{"compound": "Al4Ga3Co3", "space_group": "Im-3m", "method": "DFT (PBE)", "largest spin moment on one atom [μB]": 0.000}
{"compound": "SnCl4", "space_group": "P2/c", "system": "biaxial ε_∥ = +0.8%, (001) plane", "method": "PBE+D3(BJ)", "remark": "doubtful", "hole mass (harmonic mean over directions) [m_e]": 2.301}
{"compound": "InMo6As", "space_group": "Pm-3", "method": "DFT (PBE)", "volume [Å³/atom]": 16}
{"compound": "ZnGaInO4", "space_group": "R3m", "method": "r2SCAN+SOC", "computed smallest direct gap [eV]": 1.561, "observed": "ZnGaInO4 (R-3m): band gap 3.5 eV (single crystal)"}